Simulation summary

compound; symmetry; case; method; result
2H-WSe2; P63/mmc; Rh substituting for W, 1 in 8; rVV10; "a 3.357 angstrom; cell parameter along the c axis 13.15 angstrom; mean distance between the dopant and its 6 nearest neighbours 2.609 angstrom; change in average atomic volume 0.625 %"
AgAl7; #123; neutral missing Al atom (VAl) (site 4 of 4), 32-atom cell; LDA; electronic density of states near the Fermi level (within about 0.4 eV) 0.382 states/eV per atom
Pd25Ge9; #147; -; TASK; electronic density of states near the Fermi level (within about 0.4 eV) 0.387 states/eV per atom
Ru2As3P; #6; Re-on-Ru substitution (ReRu) (next to 5 As and 1 P), 1 in 8; SevenNet-0 (machine-learned potential); ΔE_sub 0.8 eV
Sr2Ag; C2/m; (001) surface, 15.0 Å film; PBEsol; electronic density of states near the Fermi level (within about 0.2 eV) 0.830 states/eV per atom
TaMnPt2; #123; -; r2SCAN; maximum site-projected spin moment 3.135 μ_B
CsCl-type rhodium aluminide; -; -; r2SCAN; electronic density of states near the Fermi level (within about 0.4 eV) 0.302 states/eV per atom
Sr5Se4Te; I4/m; (001) surface, 12.6 Å film; HSE06; "average distance from each atom to its closest neighbor 3.113 angstrom; distance between the top and bottom atomic planes of the slab 10.12 angstrom; shortest interatomic contact 3.078 angstrom"